Calculations on PtSr on an a-HfO2 substrate with r2SCAN with HSE06 band edges (remark: a learned potential made the glass; doubtful) yield a hole barrier of 4.43 eV.
Calculations on the GaN/a-AlLaO3 interface with r2SCAN with hybrid band edges (remark: a learned potential made the glass) yield a hole barrier of 0.904 eV.
With r2SCAN with hybrid band edges, we obtain for the GaN/a-B2O3 interface (remark: a learned potential made the glass) a hole barrier of 2.54 eV.
With r2SCAN with hybrid band edges, we obtain for the GaN/a-HfSiO4 interface (remark: a learned potential made the glass) a hole barrier of 1.49 eV.
Calculations on Al(110)/orthorhombic CsPbBr3(010) with r2SCAN+rVV10 with HSE06 band edges (remark: this method failed a lab check: a barrier's change between two metals on one substrate) yield a hole barrier of 1.11 eV.
Calculations on amorphous Al0.5Y0.5O1.29N0.14 on GaN with r2SCAN with hybrid band edges (remark: a learned potential made the glass) yield a hole barrier of 0.594 eV.
With r2SCAN with hybrid band edges, we obtain for amorphous Ge2Ta2O9 on GaN (remark: a learned potential made the glass) a hole barrier of 1.64 eV.
Calculations on CaSn on amorphous SiO2 with r2SCAN with HSE06 band edges (remark: a learned potential made the glass; doubtful) yield a hole barrier of 6.09 eV.
Calculations on Hf3Be on amorphous ZrO2 with r2SCAN with HSE06 band edges (remark: a learned potential made the glass; doubtful) yield a hole barrier of 4.23 eV.
Calculations on IrTa on an a-Al2O3 substrate with r2SCAN with HSE06 band edges (remark: a learned potential made the glass; doubtful) yield a hole barrier of 4.28 eV.
Calculations on BaLa on an a-HfO2 substrate with r2SCAN with HSE06 band edges (remark: a learned potential made the glass; doubtful) yield a hole barrier of 4.66 eV.
With r2SCAN with hybrid band edges, we obtain for the GaN/a-Si0.8Al0.2O1.9 interface (remark: a learned potential made the glass) a hole barrier of 2.13 eV.
With r2SCAN with HSE06 band edges, we obtain for WSi on an a-Al2O3 substrate (remark: a learned potential made the glass; doubtful) a hole barrier of 4.20 eV.
Calculations on CaMg on an a-Al2O3 substrate with r2SCAN with HSE06 band edges (remark: a learned potential made the glass; doubtful) yield a hole barrier of 5.06 eV.
Calculations on Ba3Au on an a-Al2O3 substrate with r2SCAN with HSE06 band edges (remark: a learned potential made the glass; doubtful) yield a hole barrier of 5.13 eV.
With r2SCAN with HSE06 band edges, we obtain for AuNb on an a-Al2O3 substrate (remark: a learned potential made the glass; doubtful) a hole barrier of 3.92 eV.